{"formula": "Mo4NbTa3", "sg": "Im-3m", "xc": "PBEsol", "volume [Å³ per atom]": 16.3}